| Formula | Space group | System | Functional | Work function [eV] |
|---|---|---|---|---|
| Hf4 Sc1 Zn5(110) surface | P4/mmm | 4.6 Å thick | r²SCAN+SOC | 4.08 |